DFT (r2SCAN) predicts that the (0001) face of YbAl₂Ge₂ (ytterbium aluminum germanide) (P3̄m1, #164) (thickness t = 6.7 Å) (remark: doubtful) has a slab thickness between the outermost nuclei of 4.724 Å.

hybrid DFT (HSE06) predicts that the (110) face of Cs₃H₂F (I4/mmm, #139) (thickness t = 9.2 Å) has a slab thickness between the outermost nuclei of 6.410 Å and a minimum interatomic distance of 2.932 Å.

DFT (r2SCAN) gives the (110) face of intermetallic Mg₄ScZn₅ (P4/mmm, #123) (thickness t = 6.9 Å) (remark: doubtful: the cells may differ in a second way, such as a distortion that only some of them made, so their differences needn't come from the stated change) a slab thickness between the outermost nuclei of 4.901 Å.

DFT (r2SCAN) gives the (100) face of Sr₂TeH₂ (I4/mmm, #139) (thickness t = 10.3 Å) a slab thickness between the outermost nuclei of 8.238 Å and a minimum interatomic distance of 2.290 Å.